* O-precovered W(110) (θ = 0.5 ML, threefold hollows, 2×1 structure), reaction MoO2Cl2 → MoOCl2* + O*, 1.13 nm² supercell: rev-vdW-DF2//r²SCAN+rVV10 (remark: r2SCAN+rVV10 missed its lab check on barriers; a higher saddle may lie on the way; a structure isn't fully relaxed; the path was followed in a higher electronic state) E_TS relative to the separated reactants -1.81 eV
* aminated m-HfO2(001) (3.8 μ-NH2 and 3.8 μ-OH per nm²), reaction O-H* + MoO2Cl2 → O-MoO2Cl* + HCl, 1.06 nm² supercell: optB88-vdW//r²SCAN+rVV10 (remark: not checked against measurements; the slab has a lower form) net reaction energy with reactants and products at infinite separation -0.69 eV
* clean TiN(100), reaction AlH3(NMe3) → AlH3* + NMe3* (AlH3(NMe3) = trihydrido(trimethylamine)aluminium) at a full inhibitor layer of aniline (bound by aniline → C6H6N* + ½ H2; 4.5 per nm²), 1.78 nm² supercell: rev-vdW-DF2//r²SCAN+rVV10 (remark: not checked against measurements; other bonds change too; the inhibitors move aside, over an unknown barrier) reaction energy from the separated reactants to the adsorbed products 0.77 eV
* bare Cu(100), reaction Ru(tmm)(CO)3 → Ru(tmm)(CO)2* + CO* (Ru(tmm)(CO)3 = tricarbonyl(trimethylenemethane)ruthenium) at a full inhibitor layer of butanethiol (bound by BuSH → C4H9S* + ½ H2; 5.9 per nm²), less one molecule per cell,, 1.01 nm² cell: rev-vdW-DF2//r²SCAN+rVV10 (remark: not checked against measurements; the reference layer relaxed to a lower form) E_TS relative to the separated reactants 1.54 eV, reaction barrier from the adsorbed state 1.86 eV, ΔE‡ shift of the TS level by the inhibitor (inhibited − uninhibited, best site on each) 2.04 eV
* amorphous SiO2 surface with an OH density of 4.1 nm⁻², reaction [C7H5O2]* + HfCl4 → Cl* + [C7H5O2]HfCl3 at a full inhibitor layer of benzoic acid (bound by PhCOOH + OH* → C7H5O2* + H2O; 3.4 per nm²), 1.45 nm² supercell, gas pressure 10 Pa: transition-state theory on rev-vdW-DF2//r²SCAN+rVV10 (remark: not checked against measurements; an unconfirmed saddle; one patch of a glass that a learned potential made; the slab has a lower form; with estimated vibrations) log10(net TOF / s⁻¹) at 150 °C, without competing reactions -6.2, log10(net TOF / s⁻¹) at 250 °C, without competing reactions -5.2, log10(net TOF / s⁻¹) at 350 °C, without competing reactions -4.5
* bare Ru(0001), reaction Ru(EtCp)2 → C14H17Ru* + H* (by C-H scission; Ru(EtCp)2 = bis(ethylcyclopentadienyl)ruthenium) at a full inhibitor layer of 1-octanethiol (bound by OctSH → C8H17S* + ½ H2; 5.7 per nm²), less one molecule per cell,, 1.57 nm² cell: r²SCAN+rVV10 (remark: an unconfirmed saddle; the reference layer relaxed to a lower form) Bader atomic charge of the Ru atom taking part in the reaction, at the transition state 0.12 e, Bader atomic charge of the C atom taking part in the reaction, at the transition state -0.18 e, Bader atomic charge of the H atom taking part in the reaction, at the transition state -0.05 e